Simulation summary

compound	space group	case	functional	remark	result
rhombohedral Zr₆GaN	#148	-	DFT-LDA	-	electronic density of states near the Fermi level (within about 0.2 eV) 0.961 states/eV per atom
monoclinic Sc₄PAsBi₂	#10	-2% biaxial strain parallel to (010)	HSE06 hybrid DFT	-	electronic density of states near the Fermi level (within about 0.2 eV) 0.151 states/eV per atom
cubic CdO	#225	+1% biaxial strain parallel to (001)	vdW-DF3-opt1	-	electronic density of states near the Fermi level (within about 0.2 eV) 0.216 states/eV per atom; mean Fermi velocity ⟨v_F⟩ 2.279 10⁵ m/s
tetragonal Nb₄Mn	#87	lattice fixed to that of V₄Mn	WC	-	electronic density of states near the Fermi level (within about 0.2 eV) 0.627 states/eV per atom
hexagonal Nb₄PbGaC₂	#187	-	DFT (PBEsol)	-	electronic density of states near the Fermi level (within about 0.2 eV) 0.455 states/eV per atom
tetragonal W₈Pt	#139	P = 16 GPa	GAM	-	electronic density of states near the Fermi level (within about 0.2 eV) 0.726 states/eV per atom
hexagonal Hf₆HgBi₂	#189	lattice fixed to that of Hf₆ZnBi₂	HSEsol	-	electronic density of states near the Fermi level (within about 0.2 eV) 0.407 states/eV per atom
monoclinic TiMnTe₄	#12	-	DFT-LDA	-	electronic density of states near the Fermi level (within about 0.2 eV) 0.610 states/eV per atom; spin polarisation near the Fermi level 21.26 %; largest local magnetic moment (spin contribution) 3.033 μB
hexagonal ZrNbP₂	#187	P = 5 GPa	HSE12	-	electronic density of states near the Fermi level (within about 0.2 eV) 0.445 states/eV per atom; mean Fermi velocity ⟨v_F⟩ 4.977 10⁵ m/s
Gd3Pt2AuIn3	P-62m	-	HSEsol	-	electronic density of states near the Fermi level (within about 0.2 eV) 0.411 states/eV per atom; spin polarisation near the Fermi level -18.90 %; largest local magnetic moment (spin contribution) 7.106 μB
orthorhombic WRu₃	#44	-	DFT-LDA	-	electronic density of states near the Fermi level (within about 0.2 eV) 0.827 states/eV per atom; mean Fermi velocity ⟨v_F⟩ 4.794 10⁵ m/s
trigonal Lu₂C	#164	lattice fixed to that of Sc₂C	r2SCAN meta-GGA	-	electronic density of states near the Fermi level (within about 0.2 eV) 0.604 states/eV per atom; mean Fermi velocity ⟨v_F⟩ 2.362 10⁵ m/s; elastic stiffness c11 217.2 GPa; elastic stiffness c12 89.47 GPa; elastic stiffness c13 37.36 GPa; elastic stiffness c33 227.6 GPa
orthorhombic Y₂AuCu	#26	lattice fixed to that of La₂AuCu	r2SCAN meta-GGA	-	electronic density of states near the Fermi level (within about 0.2 eV) 0.851 states/eV per atom
tetragonal Hf₅Os₄Co	#123	-3% biaxial strain parallel to (001)	DFT (PBEsol)	doubtful	electronic density of states near the Fermi level (within about 0.2 eV) 0.382 states/eV per atom; spin polarisation near the Fermi level 23.30 %; largest local magnetic moment (spin contribution) 0.932 μB; strain energy 35.18 meV/atom
orthorhombic CaCu₂Sn₂	#63	-	HSE06 hybrid DFT	-	electronic density of states near the Fermi level (within about 0.2 eV) 0.280 states/eV per atom
monoclinic PdAg₂F₅	#12	-	DFT (PBEsol)	-	electronic density of states near the Fermi level (within about 0.2 eV) 0.180 states/eV per atom